DFT results

Compound, Symmetry, Functional, Atomic volume [Å^3/atom]
CsNi2Sn6, P4/mbm, GGA-PBE, 27.9
ErYRu₂, Fm3̄m, r²SCAN, 19.1
Ba2Bi, P63/mmc, GGA-PBE, 42.4
Zr₅Al₂C₃, R3̄m, r²SCAN, 16.6